Calculated properties

When Cu2InAlSe3S (P1) is calculated with r²SCAN, the largest longitudinal e is 0.20 C/m², the largest longitudinal d is 2.3 pC/N, the largest shear d is 4.2 pC/N, the size of hydrostatic d is 0.7 pC/N, the largest longitudinal g is 24.8 mV m/N and the largest thickness coupling k2 is 0.3 %.

When CoFeAlO4 (P4_122) is calculated with r²SCAN+U and HSE06, the largest longitudinal e is 0.00 C/m², the largest longitudinal d is 0.0 pC/N, the largest shear d is 0.1 pC/N, the size of hydrostatic d is 0.0 pC/N, the largest longitudinal g is 0.0 mV m/N and the largest thickness coupling k2 is 0.0 %.